DFT results

Formula & Case & Theory & Remark & ¹⁷O quadrupolar coupling constant C_Q [MHz] & Asymmetry η$_Q$ of the quadrupole coupling tensor \\
\hline
a-In-Ga-O (cation ratio In:Ga = 1:2) & O atom (bonded to 1 In and 2 Ga; 3.05 Å from the defect) at an O vacancy (charge +2; the missing O was bonded to 3 In and 1 Ga; nearest metals In at 2.3 Å, In at 2.3 Å, Ga at 2.5 Å, In at 2.9 Å and Ga at 3.6 Å) & r²SCAN & such values missed their lab check; a learned potential made the glass; includes a lasting rearrangement of the glass & 5.41 & 0.81 \\